DFT results

amorphous In-Ga-Zn-O (In:Ga:Zn = 2:1:3), Zn atom (bonded to 4 O at 1.92 to 2.32 Å), pristine, quenched model 6 by r²SCAN with semicore states (remark: such values missed their lab check; a learned potential made the glass) → C_Q(⁶⁷Zn) 36.0 MHz